DFT results

transition-state theory on optB88-vdW//r2SCAN+rVV10 run on a-WO3 (4.1 OH nm⁻²), modelling the native oxide of tungsten, bearing the surface product of O-H* + MoOCl4 → O-MoOCl3* + HCl, reaction MoOCl3* + H2 → MoHOCl2* + HCl, 1.46 nm² cell, gas at 10 Pa (remark: not checked against measurements; one patch of a glass that a learned potential made; the precursor's own reaction is doubtful; the reference surface relaxed to a lower form) finished: Arrhenius activation energy of the reaction from the adsorbed state (250 °C) = 1.42 eV, log10 of the rate constant of the reaction from the adsorbed state in s⁻¹ (250 °C) = -3.4, log10 of the reverse rate constant in s⁻¹ (250 °C) = 7.2, Arrhenius activation energy of desorption of the gaseous product (250 °C) = 0.30 eV, log10 of the rate constant of desorption of the gaseous product in s⁻¹ (250 °C) = 11.6, log10 of the reaction probability per collision (250 °C) = -15.9
transition-state theory on r2SCAN+rVV10 run on pristine TiN(100), reaction [C6H6N]* + Mo(PhEt)2 → [C6H6N]Mo(PhEt)* + PhEt (Mo(PhEt)2 = bis(ethylbenzene)molybdenum) at a full inhibitor layer of aniline (bound by aniline → C6H6N* + ½ H2; 4.5 per nm²), less one molecule per cell,, 1.78 nm² cell, gas at 10 Pa (remark: not checked against measurements; with estimated vibrations) finished: log10 of the prefactor of desorption of the gaseous product in s⁻¹ (250 °C) = 18.9, log10 of the rate constant of desorption of the gaseous product in s⁻¹ (250 °C) = 12.1
transition-state theory on rev-vdW-DF2//r2SCAN+rVV10 run on clean tungsten (110) surface, (cyclopentadienyl)tris(dimethylamido)hafnium adsorbed on a full inhibitor layer of butyltrihydroxysilane (bound by Si(nBu)(OH)3 → SiC4H11O3* + ½ H2; 5.4 per nm²), less one molecule per cell,, 1.48 nm² cell, gas at 10 Pa (remark: not checked against measurements; the reference layer relaxed to a lower form; with estimated vibrations) finished: log10 of the equilibrium fractional coverage by the intact molecule, ignoring reactions (250 °C) = -9.7
transition-state theory on rev-vdW-DF2//r2SCAN+rVV10 run on HfO2(-111) (monoclinic, chlorinated, terminal Cl 2.3/nm², bridging Cl 6.9/nm²), tricarbonyl(2,3-dimethylbutadiene)ruthenium adsorbed, 1.31 nm² cell, gas at 10 Pa (remark: not checked against measurements; includes the strain of a crowded layer) finished: log10 of the equilibrium fractional coverage by the intact molecule, ignoring reactions (250 °C) = -10.0
transition-state theory on ωB97M-V//r2SCAN+rVV10 run on methylated amorphous SiO2 (a model of SiOCH), with 2.8 Si-CH3 and 1.4 OH per nm², carrying the product of O-H* + Mo(NMe2)4 → O-Mo(NMe2)3* + HNMe2, reaction Mo(NMe2)3* + H2 → MoH(NMe2)2* + HNMe2, 1.45 nm² cell, gas at 10 Pa (remark: not checked against measurements; a bond of the adsorbed molecule is much longer than in the gas; one patch of a glass that a learned potential made; the reference surface isn't in its lowest form; the reference surface relaxed to a lower form; the slab may have a lower form) finished: Arrhenius activation energy of the reaction from the adsorbed state (250 °C) = 0.94 eV, log10 of the rate constant of the reaction from the adsorbed state in s⁻¹ (250 °C) = 3.9
r2SCAN+rVV10 run on clean ruthenium (0001) surface, reaction Co(iPr-amd)2 → Co(iPr-amd)* + iPr-amd* (Co(iPr-amd)2 = bis(N,N'-diisopropylacetamidinato)cobalt), 1.57 nm² cell (remark: this method missed its lab check on barriers; a higher saddle may lie on the way; crowded by its periodic images; the adsorbed molecule has a nearly broken bond) finished: activation barrier (from the adsorbed state) = 0.50 eV
transition-state theory on r2SCAN+rVV10 run on (110) face of silicon in which every outermost atom carries one hydrogen atom, reaction Si3H8 → SiH(SiH3)2* + H* (opening one of the surface's Si-Si bonds), 1.25 nm² cell, gas at 10 Pa (remark: this method missed its lab check on sticking probabilities; the product can fall back, so it assumes a further step that takes 1 s; with estimated vibrations) finished: log10 of the net rate per site in s⁻¹, ignoring competing reactions (150 °C) = -26.1, log10 of the net rate per site in s⁻¹, ignoring competing reactions (250 °C) = -21.3, log10 of the net rate per site in s⁻¹, ignoring competing reactions (350 °C) = -19.3, log10 of the net rate per site in s⁻¹, ignoring competing reactions (450 °C) = -18.4
HSE06-D3(BJ)//r2SCAN+rVV10 run on H-terminated Si0.5Ge0.5(100)-(2×1) (one H per dimer atom), reaction MoOCl4 → MoCl4* + O*, 1.22 nm² cell (remark: r2SCAN+rVV10 missed its lab check on barriers; a higher saddle may lie on the way; an electron probably moves on adsorption; its electronic state is in doubt; one random arrangement of the alloy; other bonds change too) finished: activation barrier (from the adsorbed state) = 0.82 eV
transition-state theory on rev-vdW-DF2//r2SCAN+rVV10 run on amorphous Al2O3 with 7.2 OH per nm², carrying the product of O-H* + MoCp2H2 → O-MoH2(C5H5)* + CpH, H2 adsorbed, 1.11 nm² cell, gas at 10 Pa (remark: not checked against measurements; one patch of a glass that a learned potential made; the slab has a lower form) finished: log10 of the equilibrium fractional coverage by the intact molecule, ignoring reactions (250 °C) = -7.5
rev-vdW-DF2//r2SCAN+rVV10 run on clean molybdenum (110) surface, reaction MoF6 → MoF4* + F* + F* at a full inhibitor layer of pyridine (bound by pyridine → C5H4N* + ½ H2; 4.6 per nm²), less one molecule per cell,, 1.54 nm² cell (remark: not checked against measurements; the inhibitors move aside, over an unknown barrier) finished: reaction energy (from the separated reactants to the adsorbed products) = -2.96 eV
r2SCAN+rVV10 run on hydroxylated monoclinic ZrO2(-111) facet bearing 4.5 bridging OH groups per square nanometer, H2O adsorbed on a full inhibitor layer of ethanol (bound by EtOH + OH* → C2H5O* + H2O; 4.5 per nm²), 1.33 nm² cell (remark: this method missed its lab check on layers' densities and losses) finished: molecular adsorption energy (negative if bound) = -1.28 eV
rev-vdW-DF2//r2SCAN+rVV10 run on clean cobalt (0001) surface, reaction C5H7O2* + H2O → Hacac + OH* at a full inhibitor layer of acetylacetone (enol) (bound by Hacac → C5H7O2* + ½ H2; 2.7 per nm²), 1.47 nm² cell (remark: r2SCAN+rVV10 missed its lab check on layers' densities and losses; a higher saddle may lie on the way) finished: activation barrier (from the adsorbed state) = 0.76 eV, transition-state energy (relative to the separated reactants) = 0.46 eV
r2SCAN+rVV10 run on disordered RuO2 on Ru(0001) with an OH density of 3.8 nm⁻² (ruthenium native-oxide model), bis(ethylcyclopentadienyl)ruthenium adsorbed, 1.57 nm² cell (remark: one patch of a glass that a learned potential made) finished: change in the cell's dipole moment on adsorption (positive if its positive end points outward) = 0.61 e Å, change in work function on adsorption = -0.69 eV, zero-point correction to the adsorption energy = 0.02 eV, harmonic entropy of adsorption (250 °C, 1 bar) = -181 J/(mol K)
transition-state theory on optB88-vdW//r2SCAN+rVV10 run on hydroxylated rutile SnO2(110), with 4.7 terminal OH and 4.7 bridging OH per nm², tetrakis(dimethylamido)hafnium adsorbed on a full inhibitor layer of (dimethylamino)trimethylsilane (bound by SiMe3(NMe2) + H* → SiC3H9* + C2H7N; 2.3 per nm²), less one molecule per cell,, 1.29 nm² cell, gas at 10 Pa (remark: not checked against measurements; sensitive to the slab's thickness; with estimated vibrations) finished: log10 of the equilibrium fractional coverage by the intact molecule, ignoring reactions (250 °C) = -2.3
transition-state theory on r2SCAN+rVV10 run on pristine cubic TaN(100), distorted, reaction HfCl4 → HfCl4* (between the inhibitors) at a full inhibitor layer of 3-hexyne (bound by hexyne → C6H9* + ½ H2; 3.2 per nm²), less one molecule per cell,, 1.54 nm² cell, gas at 10 Pa (remark: not checked against measurements; from a constrained structure, not a true saddle; its electronic state is in doubt; the ideal slab's distortion is peculiar to this cell; the top may be a constrained point on the way into the layer; with estimated vibrations) finished: log10 of the net rate per site in s⁻¹, ignoring competing reactions (150 °C) = 4.1, log10 of the net rate per site in s⁻¹, ignoring competing reactions (250 °C) = 3.7, log10 of the net rate per site in s⁻¹, ignoring competing reactions (350 °C) = 3.1
optB88-vdW//r2SCAN+rVV10 run on clean copper (100) surface, reaction RuO4 → RuO3* + O*, 1.01 nm² cell (remark: r2SCAN+rVV10 missed its lab check on barriers; a higher saddle may lie on the way; the path was followed in a higher electronic state) finished: activation barrier (from the adsorbed state) = 0.30 eV, transition-state energy (relative to the separated reactants) = -2.46 eV